First-principles data

Task: estimate the r2SCAN meta-GGA result for neutral Al_Sb (site 2 of 5) in AlGa₅PSb₅ in P1, #1 (24-atom supercell, elemental reference states) (remark: doubtful).
Answer: formation energy E_f 1.52 eV